We ran PBE on InAl3As4 in P-4m2 (on the lattice of GaAl3As4) and found that its computed smallest direct gap is 1.376 eV.
When tetragonal Sr2PdMgO4 in P4/mmm is calculated with SevenNet-0 (machine-learned potential), the lowest optical phonon at the zone centre (negative if imaginary) is -111.7 cm⁻¹.